formula; space group; case; measured; functional; remark; formation energy [eV atom⁻¹]
trigonal HfSeTe; P3m1, no. 156; 2D slab, 1 layer; -; DFT-LDA; doubtful: it includes the strain energy of another functional's geometry; -1.0
trigonal VTeSe; P3m1, no. 156; -; -; DFT-LDA; doubtful: it includes the strain energy of another functional's geometry; -0.5
rhombohedral Ti₂CN; R3̄m, no. 166; -; -; vdW-DF; doubtful: it includes the strain energy of another functional's geometry; -1.5
K2S; Fm-3m; -; formation enthalpy = -380.7 kJ/mol (298 K); PBE+D3; doubtful: it includes the strain energy of another functional's geometry; -1.1